DFT results

Q: What does DFT (r2SCAN) give for MgPt5 (Cmmm, No. 65) (remark: without LO-TO splitting)?
A: The highest phonon wavenumber at q = 0 (without LO–TO splitting) is 289 1/cm.

Q: What does DFT (r2SCAN) give for AlIn3Sb4 (R3m, No. 160) (remark: without LO-TO splitting)?
A: The highest phonon wavenumber at q = 0 (without LO–TO splitting) is 311 1/cm.